{"formula": "Ga(NEt2)3 adsorbed on α-cristobalite SiO2(101) with 4.9 single silanols per nm²", "case": "coverage 0.61 per nm², intact", "xc": "RPBE-D3//r²SCAN+rVV10", "remark": "the same calculation in r2SCAN+rVV10 missed its lab check; counts from the monomer, though the vapour can be largely dimers; at best metastable, as a reacted form is lower in r2SCAN+rVV10", "E_ads (negative for stable adsorption) [eV]": -1.21}